First-principles data

* TbPtIn (P-62m): r2SCAN (remark: 4f moments left out) total magnetic moment per atom 0.00 Bohr magnetons per atom
* NbO3Sc (Pca2_1): r2SCAN+rVV10 total magnetic moment per atom 0.00 Bohr magnetons per atom
* GeS2 (Fd-3m): r2SCAN+rVV10 total magnetic moment per atom 0.00 Bohr magnetons per atom
* epsilon-Fe2N (P-31m): r2SCAN (remark: the magnetic order is undecided) total magnetic moment per atom 0.63 Bohr magnetons per atom [lab value: Fe2N (ζ, Pbcn): saturation moment per atom = 0.033 μB]
* Hg3Te4Tl2 (P2_1): r2SCAN+rVV10 total magnetic moment per atom 0.00 Bohr magnetons per atom
* CaCuO3Y (Pbcm): r2SCAN total magnetic moment per atom 0.00 Bohr magnetons per atom
* CdSnTe4Tl2 (I-42m): r2SCAN+rVV10 total magnetic moment per atom 0.00 Bohr magnetons per atom
* ordered Mg0.5Zn0.5Te (Pna2_1): HSE06 total magnetic moment per atom 0.00 Bohr magnetons per atom